Calculated properties

At the vdW-DF-cx level, rhombohedral GeAs2S2Te2 [R3m] shows a harmonic average of the effective mass of holes over crystal directions of 0.512 m_e.
At the revPBE level, monoclinic BeCd2ZnSe4 [Pm] shows a harmonic average of the effective mass of holes over crystal directions of 0.308 m_e.
According to PBEsol, rhombohedral Au6CdZrSe6 [R3] (under 2 GPa) has a harmonic average of the effective mass of holes over crystal directions of 0.545 m_e.
According to LDA, monoclinic SnBeS2 [Cm] has a harmonic average of the effective mass of holes over crystal directions of 0.450 m_e.
According to PBEsol, tetragonal ordered Li0.8Na0.2F [I4/mmm] (applied [001]–[100] shear of +3.38%) has a harmonic average of the effective mass of holes over crystal directions of 2.243 m_e, a strain energy of 1.445 meV/atom and a τ of 1.509 GPa.
At the PBEsol level, SiO2 [P6422] (-3.6% biaxial strain in the (11-20) plane, other dimensions held) (remark: doubtful) shows a harmonic average of the effective mass of holes over crystal directions of 2.344 m_e.
According to PBEsol, trigonal YLuO3 [P3m1] has a harmonic average of the effective mass of holes over crystal directions of 0.870 m_e.
At the rev-vdW-DF2 level, MgPbO2 [P4mm] shows a harmonic average of the effective mass of holes over crystal directions of 1.355 m_e.